First-principles data

[DFT (r2SCAN)] hexagonal Mg₃Lu₃Ir₂Au (space group P-62m): density of states within about 0.4 eV of the Fermi level = 0.524 states/eV per atom
[HSEsol] cubic Ti₆PdSb (space group Pm-3): density of states within about 0.4 eV of the Fermi level = 0.668 states/eV per atom, shear modulus (Hill average) = 74.49 GPa, Young's modulus (Hill average) = 191.3 GPa, elastic constant C11 = 259.8 GPa, elastic constant C12 = 91.71 GPa, elastic constant C44 = 68.73 GPa
[vdW-DF-C09] monoclinic ZrTiCu (space group Cm): density of states within about 0.4 eV of the Fermi level = 0.807 states/eV per atom
[DFT-PBEsol] Au4Ag (space group I4/m), Zn substituting for Ag, 25% Zn: density of states within about 0.4 eV of the Fermi level = 0.292 states/eV per atom
[DFT (r2SCAN)] tetragonal Nb₃Au₂ (space group I4/mmm), Mo atom occupying an Au lattice site, 1 out of 10: density of states within about 0.4 eV of the Fermi level = 0.701 states/eV per atom
[r2SCAN-L] trigonal HfV₃Ga₂N₂ (space group P3m1), neutral vanadium on the Hf site, supercell of 32 atoms: density of states within about 0.4 eV of the Fermi level = 0.719 states/eV per atom
[r2SCAN+SOC] tetragonal Rh₂CuSi (space group P4/mmm): density of states within about 0.4 eV of the Fermi level = 0.442 states/eV per atom
[hybrid DFT (HSE06)] In3AsSb2 (space group Cm), neutral As-on-Sb antisite (next to 5 In and 1 Sb), 24-atom cell: density of states within about 0.4 eV of the Fermi level = 0.293 states/eV per atom
[DFT (LDA)] TiMo7 (space group P4/mmm): density of states within about 0.4 eV of the Fermi level = 0.545 states/eV per atom
[DFT-PBEsol] tetragonal ZrFe₄P₂ (space group P4₂/mnm), As atom occupying a P lattice site, 1 out of 8: density of states within about 0.4 eV of the Fermi level = 1.030 states/eV per atom, spin polarisation near the Fermi level = 0.29 %, net spin moment of the cell = 14.7 μB, largest spin moment on one atom = 1.119 μB
[DFT-PBEsol] VCuAl (space group P4/nmm), Ta substituting for V, 1 in 8: density of states within about 0.4 eV of the Fermi level = 0.582 states/eV per atom
[HISS] orthorhombic Ta₅AlSi₂ (space group Fmmm), Pb atom occupying an Al lattice site, 1 out of 4: density of states within about 0.4 eV of the Fermi level = 0.214 states/eV per atom